Within r2SCAN+SOC, an AuAg3In8(111) slab (Pm-3m, cubic) (7.6 Å thin film) (remark: doubtful: it includes the strain energy of another functional's geometry) is found to have a surface energy of 0.59 J/m2.
an YScAgCu(110) slab (P4mm, tetragonal) (7.2 Å thin film) was studied in HSE06 (remark: doubtful: it includes the strain energy of another functional's geometry), where its surface energy equals 1.15 J/m2.
Within HSE06, a Hf4AlC2Te(11-20) slab (P-6m2, hexagonal) (8.4 Å thin film) (remark: doubtful: it includes the strain energy of another functional's geometry) is found to have a surface energy of 1.96 J/m2.
an α-caesium perrhenate(001) slab (14.7 Å thin film) was studied in PBEsol, where its surface energy equals 0.12 J/m2.